crystal & system & method & remark & bond length averaged over the stretching bonds [Å] \\
\hline
amorphous SiO$_2$ surface model (OH coverage = 4.1 nm⁻²) & band of the Si-O stretch of OH bonded to Si (mixed with the motion of the slab's own bonds; bend of OH bonded to Si; the higher in wavenumber of 2 such; 2 modes per cell) at the reacting site before the step O-H* + O-SiMe2(NMe2)* → (O)2SiMe2* + HNMe2 (earlier: SiMe2(NMe2)2 binds at O-H and loses NMe2 as HNMe2), lateral cell size 1.5 nm² & rev-vdW-DF2 & one small patch, and a learned potential made the glass & 1.611 \\
adsorbate-free Si(001)-(2x1) & band of the antisymmetric Si-Cl stretch of Cl bonded to Si (one mode per cell) at the reacting site after the step SiH2Cl2(g) → SiHCl2* + H* (at the two atoms of one dimer (bare Si and bare Si)), lateral cell size 2.4 nm² & PBEsol & the product may have lower forms & 2.058 \\